DFT results

TiWO₄ [No. 109] by PET-OMAD-S (machine-learned potential) -> elastic constant C44 100.8 GPa, Poisson's ratio (Hill average) 0.307, longitudinal speed of sound in a polycrystal 7.075 km/s, transverse speed of sound in a polycrystal 3.733 km/s, elastic Debye temperature 561.7 K
Zn₂HgCdTe₄ [No. 115] by optB88-vdW -> formation energy -0.35 eV per atom